| Formula | Space group | Method | B_0 [GPa] | experimental value |
|---|---|---|---|---|
| CdO | P63/mmc | PET-OMAD-S (machine-learned potential) | 116 | CdO (Fm-3m): bulk modulus = 140 GPa |